Q: What does rSCAN give for Cl substituting for S (site 1 of 3) in NbW3S3Se5 (P3m1) (1 in 9) (remark: doubtful: it includes the strain energy of another functional's geometry)?
A: The substitution energy is 1.06 eV.

Task: estimate the mBEEF result for Sb substituting for Sn (next to 1 Pt and 1 Sn) in Sr3PtSn3 (P-1) (1 in 12) (remark: doubtful: it includes the strain energy of another functional's geometry).
Answer: substitution energy -0.56 eV

Q: What does MACE-MPA-0 (machine-learned potential) give for the Br_S defect (site 1 of 8) in trigonal Hf2ZrNbS8 (No. 156) (1/32 substitution) (remark: doubtful: it includes the strain energy of another functional's geometry)?
A: The substitution energy is 0.06 eV.

Q: What does r2SCAN+rVV10 give for Li substituting for Al (next to 7 Al and 5 Mn) in γ2-Mn5Al8 (R3m) (1 in 16) (remark: doubtful: it includes the strain energy of another functional's geometry)?
A: The substitution energy is 0.55 eV.

Task: estimate the HSE06 result for Rh substituting for Cu in CaCuO2 (P4/mmm) (1 in 8) (remark: doubtful: it includes the strain energy of another functional's geometry).
Answer: substitution energy -2.98 eV

Task: estimate the rev-vdW-DF2 result for the Si_C defect in trigonal Ta2CSeTe (No. 156) (1/7 substitution).
Answer: substitution energy 1.89 eV

Task: estimate the HSE06 result for Al substituting for Si (3-fold site) in Sc2FeSi2 (C2/m) (1 in 12).
Answer: substitution energy 1.21 eV

Q: What does PET-OMat-S (machine-learned potential) give for the Te_Sb defect in tetragonal Ba4SbBiO (No. 107) (1/5 substitution)?
A: The substitution energy is -0.81 eV.

Q: What does r2SCAN+rVV10 give for Li substituting for Cr (14-fold site) in Cr (Pm-3n) (1 in 32)?
A: The substitution energy is 2.40 eV.

Q: What does r2SCAN give for the I_Te defect (site 1 of 3) in monoclinic Sr6SeTe5 (No. 12) (1/15 substitution) (remark: doubtful)?
A: The substitution energy is 0.77 eV.

Q: What does LDA give for the Hf_Ni defect in B20 NiSi (1/16 substitution) (remark: doubtful: it includes the strain energy of another functional's geometry)?
A: The substitution energy is 0.82 eV.

Q: What does PBEsol give for the Ga_Si defect in wurtz-stannite Ag2CdSiS4 (1/4 substitution)?
A: The substitution energy is 0.81 eV.

Q: What does r2SCAN+SOC give for the Bi_Hf defect in tetragonal HfTe (No. 129) (1/16 substitution) (remark: doubtful: it includes the strain energy of another functional's geometry)?
A: The substitution energy is 2.01 eV.

Task: estimate the HSE06 result for the Pb_Si defect (site 1 of 2) in 4H-SiC (1/36 substitution) (remark: doubtful: it includes the strain energy of another functional's geometry).
Answer: substitution energy 5.15 eV

Task: estimate the PBEsol+D3 result for the P_Te defect (next to 4 Cd) in trigonal Cd3HgSeTe3 (No. 156) (1/12 substitution) (remark: doubtful: it includes the strain energy of another functional's geometry).
Answer: substitution energy 1.12 eV

Q: What does PET-OMat-S (machine-learned potential) give for the Li_K defect in cubic RbKHgTe (No. 216) (1/8 substitution)?
A: The substitution energy is 0.59 eV.